With DFT (r2SCAN), we obtain for RbCoNiH6 [Imma] a ρ_calc of 4.47 g/cc, an energy above the lowest-energy combination of other phases of 54 meV/atom, an E_coh of 2.77 eV per atom and a DOS at the Fermi level of 0.05 per eV per atom. Calculations on FeGaN2 [Pna2_1] with r2SCAN+rVV10 yield a ρ_calc of 5.65 g/cc and an E_coh of 4.77 eV per atom. Calculations on VMo2C2 [Cm] with DFT (r2SCAN) yield a ρ_calc of 7.95 g/cc, an energy above the lowest-energy combination of other phases of 52 meV/atom, an E_coh of 6.51 eV per atom and a DOS at the Fermi level of 0.45 per eV per atom. Calculations on CaSnN2 [I-42d] (spin-unpolarized) with DFT (r2SCAN) yield a ρ_calc of 4.91 g/cc and an E_coh of 4.29 eV per atom.